DFT results

Within r2SCAN with spin–orbit coupling, LiGa2SbO6 [#15] is found to have a spin splitting ΔE_VB of 0.00 meV, a valence-band spin-splitting coefficient α of 0.00 eV Å, a conduction-band spin splitting Δ_c of 0.00 meV and a spin-splitting coefficient α for conduction electrons of 0.00 eV Å.

Within r2SCAN with spin–orbit coupling, magnesium nickel fluoride (MgNiF6) [#148] is found to have a spin splitting ΔE_VB of 0.00 meV, a valence-band spin-splitting coefficient α of 0.00 eV Å, a conduction-band spin splitting Δ_c of 0.00 meV and a spin-splitting coefficient α for conduction electrons of 0.00 eV Å.

Within r2SCAN with spin–orbit coupling, LiBiSeS [#160] is found to have a spin splitting ΔE_VB of 31 meV, a valence-band spin-splitting coefficient α of 0.29 eV Å, a conduction-band spin splitting Δ_c of 0.00 meV and a spin-splitting coefficient α for conduction electrons of 0.08 eV Å.

Rb3Ti3P7S25 [#173] was studied in r2SCAN with spin–orbit coupling, where its spin splitting ΔE_VB equals 0.00 meV and its conduction-band spin splitting Δ_c equals 0.00 meV.

Within r2SCAN with spin–orbit coupling, calcium silver tin bromide (CaAg2SnBr6) [#148] is found to have a spin splitting ΔE_VB of 0.00 meV, a valence-band spin-splitting coefficient α of 0.00 eV Å, a conduction-band spin splitting Δ_c of 0.00 meV and a spin-splitting coefficient α for conduction electrons of 0.00 eV Å.

Within r2SCAN with spin–orbit coupling, cesium strontium niobium oxide (CsSrNbO4) [#11] is found to have a spin splitting ΔE_VB of 0.00 meV, a valence-band spin-splitting coefficient α of 0.00 eV Å, a conduction-band spin splitting Δ_c of 0.00 meV and a spin-splitting coefficient α for conduction electrons of 0.00 eV Å.

Within r2SCAN with spin–orbit coupling, calcium gallium phosphide (CaGa2P2) [#166] is found to have a spin splitting ΔE_VB of 0.00 meV, a valence-band spin-splitting coefficient α of 0.00 eV Å, a conduction-band spin splitting Δ_c of 0.00 meV and a spin-splitting coefficient α for conduction electrons of 0.00 eV Å.

CeHCl5 [#15] was studied in r2SCAN with spin–orbit coupling, where its spin splitting ΔE_VB equals 0.00 meV, its valence-band spin-splitting coefficient α equals 0.00 eV Å, its conduction-band spin splitting Δ_c equals 0.00 meV and its spin-splitting coefficient α for conduction electrons equals 0.00 eV Å.

Within r2SCAN with spin–orbit coupling, RaMg2(AsO4)2 [#148] is found to have a spin splitting ΔE_VB of 0.00 meV, a valence-band spin-splitting coefficient α of 0.00 eV Å, a conduction-band spin splitting Δ_c of 0.00 meV and a spin-splitting coefficient α for conduction electrons of 0.00 eV Å.

Within r2SCAN with spin–orbit coupling, yttrium sulfide (Y2S3) [#62] is found to have a spin splitting ΔE_VB of 0.00 meV, a valence-band spin-splitting coefficient α of 0.00 eV Å, a conduction-band spin splitting Δ_c of 0.00 meV and a spin-splitting coefficient α for conduction electrons of 0.00 eV Å.

Within r2SCAN with spin–orbit coupling, KAg5F6 [C2/m] is found to have a spin splitting ΔE_VB of 0.00 meV, a valence-band spin-splitting coefficient α of 0.00 eV Å, a conduction-band spin splitting Δ_c of 0.00 meV and a spin-splitting coefficient α for conduction electrons of 0.00 eV Å.

La2Te4SO14 [#2] was studied in r2SCAN with spin–orbit coupling, where its spin splitting ΔE_VB equals 0.00 meV, its valence-band spin-splitting coefficient α equals 0.00 eV Å, its conduction-band spin splitting Δ_c equals 0.00 meV and its spin-splitting coefficient α for conduction electrons equals 0.00 eV Å.

Within r2SCAN with spin–orbit coupling, magnesium telluride (MgTe) [#160] is found to have a spin splitting ΔE_VB of 0.00 meV, a valence-band spin-splitting coefficient α of 0.07 eV Å and a conduction-band spin splitting Δ_c of 0.00 meV.

Within r2SCAN with spin–orbit coupling, barium lutetium tungsten oxide (Ba3Lu2WO9) [#164] is found to have a spin splitting ΔE_VB of 0.00 meV, a valence-band spin-splitting coefficient α of 0.00 eV Å, a Δ_SO (conduction band) of 0.38 eV, a conduction-band spin splitting Δ_c of 0.00 meV and a spin-splitting coefficient α for conduction electrons of 0.00 eV Å.

CsCdPO4 [P21] was studied in r2SCAN with spin–orbit coupling, where its spin splitting ΔE_VB equals 0.00 meV and its conduction-band spin splitting Δ_c equals 0.00 meV.

Within r2SCAN with spin–orbit coupling, AgSO3F [#12] is found to have a spin splitting ΔE_VB of 0.00 meV, a valence-band spin-splitting coefficient α of 0.00 eV Å, a conduction-band spin splitting Δ_c of 0.00 meV and a spin-splitting coefficient α for conduction electrons of 0.00 eV Å.

Within r2SCAN with spin–orbit coupling, C2H8N6O2 [#33] is found to have a spin splitting ΔE_VB of 0.00 meV and a conduction-band spin splitting Δ_c of 0.00 meV.

sodium palladium indium oxide (Na3PdIn3O8) [#166] was studied in r2SCAN with spin–orbit coupling, where its spin splitting ΔE_VB equals 0.00 meV, its valence-band spin-splitting coefficient α equals 0.00 eV Å, its conduction-band spin splitting Δ_c equals 0.00 meV and its spin-splitting coefficient α for conduction electrons equals 0.00 eV Å.

YCd2SbO6 [#146] was studied in r2SCAN with spin–orbit coupling, where its spin splitting ΔE_VB equals 7 meV, its valence-band spin-splitting coefficient α equals 0.07 eV Å and its conduction-band spin splitting Δ_c equals 0.00 meV.

C22H29BO4 [#1] was studied in r2SCAN with spin–orbit coupling, where its spin splitting ΔE_VB equals 0.00 meV and its conduction-band spin splitting Δ_c equals 0.00 meV.

Within r2SCAN with spin–orbit coupling, NaPbO(AsO4) [#15] is found to have a spin splitting ΔE_VB of 0.00 meV, a valence-band spin-splitting coefficient α of 0.00 eV Å, a conduction-band spin splitting Δ_c of 0.00 meV and a spin-splitting coefficient α for conduction electrons of 0.00 eV Å.

rubidium niobium chloride (RbNbCl6) [#148] was studied in r2SCAN with spin–orbit coupling, where its spin splitting ΔE_VB equals 0.00 meV, its valence-band spin-splitting coefficient α equals 0.00 eV Å, its conduction-band spin splitting Δ_c equals 0.00 meV and its spin-splitting coefficient α for conduction electrons equals 0.00 eV Å.

Within r2SCAN with spin–orbit coupling, C18H12N4O4 [P-1] is found to have a spin splitting ΔE_VB of 0.00 meV, a valence-band spin-splitting coefficient α of 0.00 eV Å, a conduction-band spin splitting Δ_c of 0.00 meV and a spin-splitting coefficient α for conduction electrons of 0.00 eV Å.

Na4CdUO6 [C2/m] was studied in r2SCAN with spin–orbit coupling, where its spin splitting ΔE_VB equals 0.00 meV, its valence-band spin-splitting coefficient α equals 0.00 eV Å, its conduction-band spin splitting Δ_c equals 0.00 meV and its spin-splitting coefficient α for conduction electrons equals 0.00 eV Å.